{"formula": "clean (0001) surface of ruthenium", "case": "trihydrido(trimethylamine)aluminium adsorbed on a full inhibitor layer of aniline (bound by aniline → C6H6N* + ½ H2; 1.9 per nm²), less one molecule per cell,, lateral cell area: 1.57 nm²", "xc": "transition-state theory on r2SCAN+rVV10", "remark": "not checked against measurements; with estimated vibrations", "Arrhenius activation energy of molecular desorption (250 °C) [eV]": 4.28, "log10 of the prefactor of molecular desorption in s⁻¹ (250 °C)": 16.9, "log10 of the rate constant of molecular desorption in s⁻¹ (150 °C)": -34.1, "log10 of the rate constant of molecular desorption in s⁻¹ (250 °C)": -24.3, "log10 of the rate constant of molecular desorption in s⁻¹ (350 °C)": -17.7}
{"formula": "pristine aluminum (110) surface", "case": "recoil ejection of Al from the surface, Al PKA (outermost, 7 Al–Al bonds to the surface), E_PKA = 4.102 eV at 0° to the outward normal, 0.90 nm² cell, 0 K, 1 trajectory", "xc": "r2SCAN molecular dynamics", "magnetic moment within the Al's atomic spheres (at 92.94 fs) [μB]": 0.00, "magnetic moment within the Al's atomic spheres (at 116.28 fs) [μB]": 0.10}
{"formula": "O_S in free-standing puckered monolayer GeS", "xc": "r2SCAN+rVV10", "remark": "such values missed their lab check", "transition level above valence band (0/-1) [eV]": 2.17, "transition level below conduction band (0/-1) [eV]": -0.19, "transition level relative to the vacuum level (0/-1) [eV]": -3.17}
{"formula": "thermal Ni2Si ALD with NiCl2 as the precursor followed by SiH4 and then H2 as co-reactants on the Ni-terminated (100) face of δ-Ni2Si (b axis shortest, c axis longest)", "case": "doses: 10 Pa for 2 s then 100 Pa for 10 s then 100 Pa for 10 s, with 5 s purges", "xc": "a mean-field microkinetic model on r2SCAN+rVV10//rev-vdW-DF2 (worse than guessing on published processes)", "remark": "this model missed its lab check; growth from the precursor alone may be false; some by-products' volatility is assumed; saturation is unsure, as dense layers rebuild the surface; unlimited, CVD-like growth from an endless supply of gas, off the film's composition; the amount may depend on the film's assumed reach", "net Ni growth per cycle (400 °C) [atoms/nm²]": 53, "net Si growth per cycle (400 °C) [atoms/nm²]": 110}
{"formula": "an O vacancy near the interface of amorphous Al2O3 on amorphous InGaZnO4", "case": "0.4 Å into the amorphous Al2O3 from interface 2, total charge 0, reaction: the O vacancy + H2 → 2 H on its cations", "xc": "r2SCAN+rVV10", "remark": "one path at one site in one model; the H2 is bound to the site; not checked against measurements", "energy of the transition state relative to the neutral site alone and H2 in the gas [eV]": 1.20, "energy of the final state relative to the neutral site alone and H2 in the gas [eV]": 0.21}
{"formula": "atomic N adlayer on Si-terminated Mo5Si3(110)", "case": "simulation cell of 1.01 nm² in the surface plane", "xc": "rev-vdW-DF2", "remark": "not checked against measurements; the surface itself rearranges", "mean formation energy per adsorbate (14.9 per nm², against N2(g)) [eV]": -0.77, "mean formation energy per adsorbate (17.9 per nm², against N2(g)) [eV]": -0.66}
{"formula": "free-standing (101) slab of tetragonal (P42/nmc) Hf0.5Zr0.5O2 with 4 cation layers", "case": "indices in the a, b, c = 3.6, 3.6, 5.2 Å setting, Hf/Zr alternating plane by plane, adsorbate-free", "xc": "r2SCAN+rVV10", "remark": "not checked against measurements", "surface energy (mean of both faces) [J/m²]": 1.50, "energy relative to the bulk monoclinic (P21/c) phase [meV per cation]": 623.7, "energy of the crystal that it was cut from relative to the bulk monoclinic (P21/c) phase [meV per cation]": 94.9, "magnitude of the difference between its faces' vacuum levels [eV]": 0.03}
{"formula": "wurtzite Al0.67Sc0.33N(0001) film sandwiched between two Al(111) electrodes under short-circuit boundary conditions", "case": "8 cation planes thick, ordered alloy with zigzag chains of the rarer cation, fcc Al strained to fit the film, abrupt single-domain model, with 1/3 H added for each outermost cation at its top interface, polarized toward the top interface, planes counted from the interface that the polarization points away from", "xc": "r2SCAN+rVV10", "remark": "not checked against measurements; an electrode reconstructed", "density of states at the Fermi level in cation plane 1 [per eV per cation]": 0.023, "density of states at the Fermi level in cation plane 2 [per eV per cation]": 0.0031, "density of states at the Fermi level in cation plane 3 [per eV per cation]": 0.00046, "density of states at the Fermi level in cation plane 4 [per eV per cation]": 0.00010, "density of states at the Fermi level in cation plane 5 [per eV per cation]": 0.00011, "density of states at the Fermi level in cation plane 6 [per eV per cation]": 0.00058}